Computed values

compound	symmetry	method	closest Au–Sn contact distance [Å]	closest Ba–Au contact distance [Å]
BaAu2Sn2	P4/nmm, tetragonal	r²SCAN	2.76	3.64